Computed values

tetragonal Cd2GeS4 (I-42m, #121)
functional: HSE06+D3
average volume per atom: 24.1 Å3/atom

B4O3N2 (P31m), (0001) surface
functional: r2SCAN
surface energy γ: 0.01 J/m2

Ge11Se20F4 (P-4)
functional: r2SCAN+rVV10
ΔE_f: -0.61 eV atom⁻¹

hexagonal CoRuP2 (P6_3/mmc, #194)
functional: r2SCAN
bulk modulus B: 217 GPa

cubic Co2HfGa (210) surface (Fm-3m, #225)
functional: r2SCAN
E_vac − E_F: 4.00 eV

orthorhombic CsRh4Pd6Zn4As4 (Cmmm, #65)
functional: r2SCAN+rVV10
ΔE_f: -0.52 eV atom⁻¹

tetragonal Sr13Nd3Al8Ta8O48 (I-4, #82)
functional: r2SCAN
remark: 4f moments left out
net magnetic moment μ: 0.03 μ_B/atom

monoclinic W2O3(PO4)2 (P2_1/c, #14)
functional: r2SCAN+U
theoretical band gap: 2.89 eV

Cs19InAs4S16F8 (Amm2)
functional: r2SCAN
average volume per atom: 35.5 Å3/atom

orthorhombic Al5As3SeS2 (010) surface (Pmc2_1, #26)
functional: r2SCAN+rVV10
ionization potential (IP): 6.22 eV

monoclinic SrSc7In8Te16 (C2/m, #12), interstitial H atom
functional: r2SCAN
H binding energy (one added atom): -1.03 eV
relaxation volume of one H interstitial: 20.3 Å^3
change in total cell magnetisation on addition of one hydrogen atom: 0.00 Bohr magnetons

Hf3Au4Sn4 (I-42m), (001) surface
functional: r2SCAN
remark: may be polar
surface energy γ: 1.36 J/m2

tetragonal lutetium molybdate (001) surface (P-42_1m, #113)
functional: r2SCAN
surface energy γ: 0.62 J/m2

B2 TiOs
functional: r2SCAN
ΔE_f: -0.82 eV atom⁻¹

Rb2TeO4 (C2/m)
functional: HSE06
ΔE_f: -1.38 eV atom⁻¹

triclinic Ba2Sc2(B2O5)(BO3)2 (P-1, #2)
functional: r2SCAN
ΔE_f: -3.15 eV atom⁻¹

trigonal KTh2Ga2Ge2N2 (P-3m1, #164)
functional: r2SCAN+rVV10
average volume per atom: 22.8 Å3/atom

CsPr2Te2I3 (Cmcm), (010) surface, against: GaAs
functional: r2SCAN
remark: 4f levels left out
ionisation energy I at the semilocal level: 5.21 eV
electron affinity χ from a semilocal functional: 2.98 eV

Ti8C2N5 (Immm)
functional: r2SCAN
net magnetic moment μ: 0.00 μ_B/atom

tetragonal dicobalt trioxide (I-4m2, #119)
functional: r2SCAN+U+rVV10
net magnetic moment μ: 0.00 μ_B/atom

orthorhombic LaCo (Cmcm, #63)
functional: r2SCAN
ΔE_f: 0.03 eV atom⁻¹

spinel tritin tetranitride
functional: PBEsol
net magnetic moment μ: 0.00 μ_B/atom

monoclinic Sc2Ti3N6 (C2/m, #12)
functional: r2SCAN
theoretical E_g (direct): 1.12 eV

chalcopyrite MgSnSb2
functional: HSE06+D3
net magnetic moment μ: 0.00 μ_B/atom

orthorhombic AgNb2Se4 (Cmce, #64)
functional: r2SCAN
bulk modulus B: 59 GPa

monoclinic BiScO4 (P2/c, #13)
functional: HSE06
theoretical band gap: 2.58 eV

orthorhombic K3PtO4 (Pnnm, #58)
functional: r2SCAN
average volume per atom: 19.6 Å3/atom

trigonal Rb4Li8Bi3 (P-3m1, #164)
functional: r2SCAN+rVV10
ΔE_f: -0.47 eV atom⁻¹

tetragonal MgPt3 (116) surface (I4/mmm, #139)
functional: r2SCAN+rVV10
surface energy γ: 2.07 J/m2

hexagonal Ti2Ta2AlC3 (P6_3mc, #186)
functional: r2SCAN
modulus of elasticity in shear: 151 GPa
Young modulus: 367 GPa

Zn4PSeSBr (I-4)
functional: r2SCAN
mass density: 4.53 g cm⁻³
decomposition energy (negative if stable): 10 meV per atom
cohesive energy per atom: 2.74 eV atom⁻¹

orthorhombic lithium zirconium oxide (Cmmm, #65)
functional: r2SCAN
average volume per atom: 10.7 Å3/atom